r²SCAN on r²SCAN+rVV10 geometries gives an O atom (in MoO2; bonded to Mo) of the adsorbed product of the step O-H* + O-MoO2Cl* → (O)2MoO2* + HCl (earlier: MoO2Cl2 binds at O-H and loses Cl as HCl) on hydroxylated monoclinic HfO2(-111), with 2.3 terminal OH and 2.3 bridging OH per nm² (coverage 0.76 per nm²) (remark: the product may have lower forms) a Bader charge of O (ground state) of -0.81 e, a Bader charge of O (with the core hole, counting its charge) of -0.51 e and an adsorbate's gain of Bader electrons with the core hole (which overstates the charge transfer) of 0.50.